Calculated properties

| Formula | Symmetry | System | Method | Remark | Result |
|---|---|---|---|---|---|
| rutile magnesium fluoride | - | neutral magnesium vacancy (V_Mg), 24-atom simulation cell, -2.4% equibiaxial strain parallel to (001) | PBE+D3 | - | total spin moment ms of the cell 2 μB; largest local spin magnetic moment μ_spin 0.426 μB |
| gallium(III) arsenide (GaAs) | - | neutral gallium-on-arsenic antisite defect (Ga_As), 32-atom supercell | DFT (r2SCAN) | doubtful: the moment doesn't fit the electron count, so bands are partly filled on this k-mesh | total spin moment ms of the cell 0.889 μB; largest local spin magnetic moment μ_spin 0.106 μB |
| AlGa2As3 | Imm2 | iron atom occupying a gallium lattice site (Fe_Ga), 1 out of 10 | DFT (r2SCAN) | - | total spin moment ms of the cell 5 μB; largest local spin magnetic moment μ_spin 3.521 μB |
| Zn3SSe2 | P63mc | iodine atom occupying a selenium lattice site (I_Se) (site 1 of 2), I doping level: 25% | DFT (r2SCAN) | doubtful: the moment doesn't fit the electron count, so bands are partly filled on this k-mesh | total spin moment ms of the cell 0.755 μB; largest local spin magnetic moment μ_spin 0.226 μB |
| ordered Ga1.5Al1.5PN2 | Cm | carbon atom occupying a phosphorus lattice site (C_P) (next to 3 Al and 1 Ga), 1 out of 6 | DFT (PBEsol) | doubtful: the moment doesn't fit the electron count, so bands are partly filled on this k-mesh | total spin moment ms of the cell 0.893 μB; largest local spin magnetic moment μ_spin 0.147 μB |
| ordered W0.5Mo0.5Se2 | P-6m2 | vanadium atom occupying a tungsten lattice site, 1 out of 4 | rev-vdW-DF2 | doubtful: the moment doesn't fit the electron count, so bands are partly filled on this k-mesh | total spin moment ms of the cell 0.629 μB; largest local spin magnetic moment μ_spin 0.274 μB |
| Na5ReO6 | C2/m | magnesium atom occupying a sodium lattice site (Mg_Na) (site 1 of 3), Mg doping level: 20% | DFT (PBE) | - | total spin moment ms of the cell 1 μB |
| ferroselite (iron diselenide) | - | antimony atom occupying a selenium lattice site (Sb_Se), 1 out of 16 | DFT (PBEsol) | doubtful: the moment doesn't fit the electron count, so bands are partly filled on this k-mesh | total spin moment ms of the cell 0.539 μB; largest local spin magnetic moment μ_spin 0.107 μB |
| ordered InP0.2As0.8 | Cm | neutral indium vacancy (V_In) (site 4 of 5), 30-atom supercell | DFT-LDA | - | total spin moment ms of the cell 1.048 μB; largest local spin magnetic moment μ_spin 0.248 μB |
| potassium chloride (KCl) | Immm | neutral chlorine vacancy (V_Cl), 32-atom simulation cell, -1% equibiaxial strain parallel to (110) | DFT (PBEsol) | - | total spin moment ms of the cell 1 μB; largest local spin magnetic moment μ_spin 0.016 μB |
| ordered BiGa0.5Al0.5O3 | R3 | tin atom occupying a bismuth lattice site (Sn_Bi) (site 1 of 2), 1 out of 8 | DFT (r2SCAN) | - | total spin moment ms of the cell 1 μB; largest local spin magnetic moment μ_spin 0.155 μB |
| ScInAl2S6 | R3 | Ge substituting for Al (site 1 of 2), 1 in 8 | DFT (PBEsol) | doubtful | total spin moment ms of the cell 0.240 μB; largest local spin magnetic moment μ_spin 0.039 μB |
| LiSiNO | Pca21 | neutral Li-on-Si antisite, 32-atom cell | PW91 | doubtful | total spin moment ms of the cell 0.079 μB; largest local spin magnetic moment μ_spin 0.145 μB |
| ordered Ga0.5Al0.5N | P3m1 | lead atom occupying a gallium lattice site (Pb_Ga) (site 1 of 2), Pb doping level: 25% | DFT (PBEsol) | doubtful: the moment doesn't fit the electron count, so bands are partly filled on this k-mesh | total spin moment ms of the cell 0.654 μB; largest local spin magnetic moment μ_spin 0.196 μB |
| germanium(IV) nitride (Ge3N4) | I-43d | carbon atom occupying a nitrogen lattice site (C_N), C doping level: 3.12% | vdW-DF-C09 | - | total spin moment ms of the cell 1 μB; largest local spin magnetic moment μ_spin 0.634 μB |
| Y2Sc3N5 | I4/mmm | oxygen atom occupying a nitrogen lattice site (O_N) (next to 6 Sc), O doping level: 20% | rSCAN | doubtful | total spin moment ms of the cell 0.063 μB; largest local spin magnetic moment μ_spin 0.043 μB |
| ordered In0.5Al0.5As0.25P0.25Sb0.5 | Pmm2 | tin atom occupying an aluminum lattice site (Sn_Al) (next to 2 P and 2 Sb), Sn doping level: 25% | r2SCAN0 | doubtful | total spin moment ms of the cell 0.000 μB; largest local spin magnetic moment μ_spin 0.000 μB |
| ordered Ba0.5Sr0.5CaNCl | R3m | selenium atom occupying a chlorine lattice site (Se_Cl) (next to 3 Ca and 3 Sr), 1 out of 8 | DFT (r2SCAN) | - | total spin moment ms of the cell 1 μB; largest local spin magnetic moment μ_spin 0.299 μB |
| NaBH8O7 | P-1 | neutral hydrogen vacancy (V_H) (site 2 of 8), 34-atom supercell | PBE+D3(BJ) | - | total spin moment ms of the cell 1.001 μB; largest local spin magnetic moment μ_spin 0.455 μB |
| ordered Sn1.5GeSi0.5N4 | Pm | neutral germanium vacancy (V_Ge) (site 2 of 2), 28-atom supercell | DFT (PBEsol) | - | total spin moment ms of the cell 4.001 μB |
| MgZn5O6 | P3m1 | nitrogen atom occupying an oxygen lattice site (N_O) (site 1 of 6), 1 out of 24 | DFT (PBE) | - | total spin moment ms of the cell 0.988 μB |
| Ga6P5As | P3m1 | neutral phosphorus vacancy (V_P) (site 3 of 5), 36-atom supercell | DFT (PBEsol) | doubtful | total spin moment ms of the cell 0.499 μB; largest local spin magnetic moment μ_spin 0.054 μB |
| potassium chromite (KCrO2) | C2/m | neutral hydrogen interstitial (H_i), 32-atom supercell | DFT (PBEsol) | - | total spin moment ms of the cell 1 μB; largest local spin magnetic moment μ_spin 3.617 μB |
| beta-bismuth monoiodide | - | tellurium atom occupying an iodine lattice site (Te_I) (site 2 of 2), 1 out of 12 | r2SCAN+D3(BJ)-ATM | doubtful: the moment doesn't fit the electron count, so bands are partly filled on this k-mesh | total spin moment ms of the cell 0.500 μB; largest local spin magnetic moment μ_spin 0.174 μB |
| AlBN2 | P3m1 | silicon atom occupying a boron lattice site (Si_B) (site 1 of 4), Si doping level: 25% | optB86b-vdW | doubtful: the moment doesn't fit the electron count, so bands are partly filled on this k-mesh | total spin moment ms of the cell 0.851 μB; largest local spin magnetic moment μ_spin 0.115 μB |
| GeSi2N4 | Pm | carbon atom occupying a nitrogen lattice site (C_N) (site 4 of 8), C doping level: 12.5% | SCAN | - | total spin moment ms of the cell 1 μB; largest local spin magnetic moment μ_spin 0.246 μB |
| RbMgH3 | Pm-3m | Ba substituting for Rb, 1 in 8 | TPSS | doubtful | total spin moment ms of the cell 0.167 μB; largest local spin magnetic moment μ_spin 0.005 μB |
| K2PtF6 | P-3 | neutral F interstitial, 27-atom cell | DFT (PBE) | - | total spin moment ms of the cell 0.999 μB; largest local spin magnetic moment μ_spin 0.398 μB |
| yttrium(III) oxide (Y2O3) | R-3c | neutral lithium interstitial (Li_i), 30-atom supercell | r2SCAN+D3(BJ) | - | total spin moment ms of the cell 1 μB; largest local spin magnetic moment μ_spin 0.078 μB |
| NiN2O6 | Pa-3 | P substituting for N, 1 in 8 | DFT (r2SCAN) | - | total spin moment ms of the cell 8 μB; largest local spin magnetic moment μ_spin 1.696 μB |
| GaAl4PAs4 | R3m | Ge substituting for As (site 2 of 4), 1 in 16 | DFT (PBE) | doubtful: the moment doesn't fit the electron count, so bands are partly filled on this k-mesh | total spin moment ms of the cell 0.556 μB; largest local spin magnetic moment μ_spin 0.073 μB |
| Rb2GeS3 | C2/m | nitrogen atom occupying a sulfur lattice site (N_S) (6-fold site), N doping level: 16.7% | DFT (PBE) | - | total spin moment ms of the cell 1 μB; largest local spin magnetic moment μ_spin 0.555 μB |